Simulation summary

| compound | symmetry | case | functional | remark | M_tot(with vacancy) − M_tot(pristine) [μB] |
|---|---|---|---|---|---|
| ScPd₂In₂ | P3̄m1 | neutral missing Sc atom (v(Sc)) | r²SCAN | - | 0.00 |
| Sr₄SnN₄ | P1̄ | neutral missing N atom (v(N)) | r²SCAN+rVV10 | unsure | 0.00 |
| Ba2ZnAs2 | Ibam | neutral Ba vacancy | r²SCAN+rVV10 | - | 0.00 |
| NaTaN₂ | R3̄m | neutral missing Ta atom (v(Ta)) | r²SCAN | - | 1 |
| Ba₃CaPb₂O₈ | Pm | neutral missing Pb atom (v(Pb)) | r²SCAN | - | 0.00 |
| orthorhombic CsCu₅S₃ | - | neutral missing Cu atom (v(Cu)) | r²SCAN | - | 0.00 |
| kesterite Cu2ZnSiS4 | I-4 | neutral Cu vacancy | r²SCAN | - | 0.00 |
| CaBi₄O₉ | P2/c | neutral missing Bi atom (v(Bi)) | r²SCAN | - | 1 |
| Ag₃Ge₅P₆ | I4̄3m | neutral missing Ag atom (v(Ag)) | r²SCAN | - | 0.00 |
| Mg2CdTeSe2 | Cmc21 | neutral Cd vacancy | r²SCAN+rVV10 | - | 0.00 |
| AcPt₂In | P6₃/mmc | neutral missing Pt atom (v(Pt)) | r²SCAN | - | 0.00 |
| Ca₅ZnO₆ | C2/m | neutral missing Ca atom (v(Ca)) | r²SCAN+rVV10 | - | 1.98 |